{"formula": "Ag2 Hg7 Nb2 Pb5 S4", "sg": "Pm, #6", "xc": "r2SCAN meta-GGA", "volume [Å^3/atom]": 24.8}